According to r2SCAN+U, monoclinic FeSrTeO₆ (C2) has a mean spins with what they induce (Fe) of 4 μB.
According to r2SCAN+U+rVV10, trigonal HfMnBr₆ (P3̄1c) has a mean spins with what they induce (Mn) of 5 μB.
According to r2SCAN+U, SrCoF6 (C2/m) has a mean spins with what they induce (Co) of 1 μB.
According to r2SCAN+U, trigonal WCrYO₆ (P3̄1c) has a mean spins with what they induce (Cr) of 3 μB.
According to r2SCAN+U, monoclinic CrLiNa₃SbO₆ (C2) has a mean spins with what they induce (Cr) of 3 μB.
At the r2SCAN+rVV10 level, monoclinic TaCs₂Cl₄F₂ (C2/m) shows a mean spins with what they induce (Ta) of 1 μB.
At the r2SCAN+U level, Mg2SnVO6 (P1) shows a mean spins with what they induce (V) of 1 μB.
At the r2SCAN+U level, monoclinic SnMnGeO₅ (C2/c) shows a mean spins with what they induce (Mn) of 5 μB.